m-hafnium(IV) oxide, native Hf interstitial (Hf_i), N↑ − N↓ equivalent to 0 μB at q = +4 and 1 μB at q = +3 / HSE (remark: an unsure charge correction; the host also self-traps holes; such energies were too low in their lab check) / vertical emission energy if radiative (hole capture at charge +3): 2.42 eV / vertical photoionization energy (hole release from charge +4): 4.10 eV
diamond cubic elemental silicon, interstitial Y (Y_i), N↑ − N↓ equivalent to 1 μB at q = +2 and 2 μB at q = +1 / HSE (remark: the spin is unsure; such energies were too low in their lab check) / vertical emission energy if radiative (electron capture at charge +2): 0.47 eV / vertical photoionization energy (electron release from charge +1): 0.59 eV / vertical emission energy if radiative (hole capture at charge +1): 0.54 eV / vertical photoionization energy (hole release from charge +2): 0.67 eV
β-trisilicon tetranitride, Cr replacing Si (Cr_Si), N↑ − N↓ equivalent to 2 μB at q = 0 and 3 μB at q = -1 / DD-r²SCAN (remark: such values missed their lab check) / vertical emission energy if radiative (electron capture at charge 0): 3.16 eV / vertical photoionization energy (electron release from charge -1): 5.05 eV / vertical emission energy if radiative (hole capture at charge -1): 1.90 eV / vertical photoionization energy (hole release from charge 0): 3.79 eV
alpha-quartz silicon(IV) oxide (P3221), Mg replacing Si complexed with Sn replacing Si (Mg_Si–Sn_Si), N↑ − N↓ equivalent to 1 μB at q = +1 and 0 μB at q = 0 / DD-r²SCAN (remark: it has rearranged away from the named sites; the same atoms are lower as another defect; such values missed their lab check) / vertical emission energy if radiative (electron capture at charge +1): 5.27 eV / vertical photoionization energy (electron release from charge 0): 9.40 eV / vertical emission energy if radiative (hole capture at charge 0): 1.18 eV / vertical photoionization energy (hole release from charge +1): 5.31 eV
4H-SiC (P63mc), interstitial Ti, net spin 1 μB at charge +3 and 2 μB at charge +2 / HISS (remark: such values missed their lab check) / vertical emission energy if radiative (electron capture at charge +3): 2.28 eV / vertical photoionization energy (electron release from charge +2): 3.20 eV / vertical emission energy if radiative (hole capture at charge +2): 0.48 eV / vertical photoionization energy (hole release from charge +3): 1.40 eV
wurtzite gallium mononitride, Ga on the N site (Ga_N), N↑ − N↓ equivalent to 2 μB at q = 0 and 1 μB at q = -1 / DD-r²SCAN (remark: such values missed their lab check) / vertical emission energy if radiative (electron capture at charge 0): 0.27 eV / vertical photoionization energy (electron release from charge -1): 1.36 eV / vertical emission energy if radiative (hole capture at charge -1): 2.33 eV / vertical photoionization energy (hole release from charge 0): 3.42 eV